RhNiLa2Ge6 (space group Amm2) was studied in HSE06, where its bulk modulus B_0 equals 104 GPa.
ZnV2Te4 (space group C2/m) was studied in MACE-MPA-0 (machine-learned potential), where its bulk modulus B_0 equals 42 GPa.
MgBeZn4S6 (space group P3m1) was studied in PBEsol, where its bulk modulus B_0 equals 76 GPa.
Within MACE-MPA-0 (machine-learned potential), MnNi2CuN (space group P4/mmm) (remark: not the ground state) is found to have a bulk modulus B_0 of 174 GPa.
Within PET-OMAD-S (machine-learned potential), Al2InYN4 (space group I-4) is found to have a bulk modulus B_0 of 153 GPa.
Within PET-OMat-S (machine-learned potential), ordered Ta0.5Nb0.5 (space group Fd-3m) is found to have a bulk modulus B_0 of 175 GPa.
ZnRh3Ag2 (space group P4/mmm) was studied in PET-OMat-S (machine-learned potential), where its bulk modulus B_0 equals 147 GPa.
Within PBEsol, MgCu2SiSe2Te2 (space group Fmm2) is found to have a bulk modulus B_0 of 59 GPa.
LiKGeF6 (space group P312) was studied in PET-MAD-S 1.6 (machine-learned potential), where its bulk modulus B_0 equals 33 GPa.
Al3ZnBa (space group I-4m2) was studied in PET-MAD-S 1.6 (machine-learned potential), where its bulk modulus B_0 equals 51 GPa.
Within LDA, Bi2Sn2Te5 (space group P-3m1) is found to have a bulk modulus B_0 of 42 GPa.
Within PBEsol, ordered Cs2AgP0.5As0.5 (space group Amm2) is found to have a bulk modulus B_0 of 19 GPa.
Within WC, PbMg2GeAs4 (space group I-4) is found to have a bulk modulus B_0 of 50 GPa.
Cd2Zn3SeTe4 (space group R3m) was studied in PET-OMAD-S+D3(BJ) (machine-learned potential), where its bulk modulus B_0 equals 52 GPa.
Within rVV10, HfSeH2 (space group R-3m) is found to have a bulk modulus B_0 of 57 GPa.
SnLiAs (space group P3m1) was studied in rev-vdW-DF2, where its bulk modulus B_0 equals 23 GPa.
Within MACE-MPA-0 (machine-learned potential), Nb4B2SnSe (space group P-6m2) is found to have a bulk modulus B_0 of 143 GPa.
Within r2SCAN, AgV3 (space group Pm-3n) (remark: doubtful) is found to have a bulk modulus B_0 of 173 GPa.
Within PBEsol, Li2NbSbO6 (space group R-3) is found to have a bulk modulus B_0 of 148 GPa.
PbGe2 (space group P-3m1) was studied in PET-MAD-S 1.6 (machine-learned potential), where its bulk modulus B_0 equals 48 GPa.
Within PET-OMAD-S (machine-learned potential), InNaS2 (space group I-42d) is found to have a bulk modulus B_0 of 27 GPa.
SbNTe (space group P21/c) was studied in HSE06+D3(BJ), where its bulk modulus B_0 equals 9 GPa.
Al2Ga3ScN6 (space group P-4m2) was studied in PET-OMAD-S (machine-learned potential), where its bulk modulus B_0 equals 178 GPa.
NaLuTe2 (space group R-3m) was studied in PBEsol, where its bulk modulus B_0 equals 33 GPa.
CuRu2W (space group Ama2) was studied in MACE-MPA-0 (machine-learned potential), where its bulk modulus B_0 equals 287 GPa.
Within PET-OMAD-S (machine-learned potential), Au2YMg (space group Fm-3m) is found to have a bulk modulus B_0 of 91 GPa.
Within PET-MAD-S 1.6+D3(BJ) (machine-learned potential), Hf2PtS4Se2 (space group C2/m) is found to have a bulk modulus B_0 of 33 GPa.
Within HISS+SOC, ordered Na0.5Li0.5SnCl3 (space group R3) is found to have a bulk modulus B_0 of 9 GPa.
AgKO2 (space group C2/m) was studied in PBEsol, where its bulk modulus B_0 equals 48 GPa.
Zn3Au2CuPd6 (space group Cmmm) was studied in PBEsol, where its bulk modulus B_0 equals 177 GPa.
Nb4Cu3 (space group P6/mmm) was studied in HSE06, where its bulk modulus B_0 equals 175 GPa.
Within HSE06+D3(BJ), YAt3 (space group Cmcm) is found to have a bulk modulus B_0 of 25 GPa.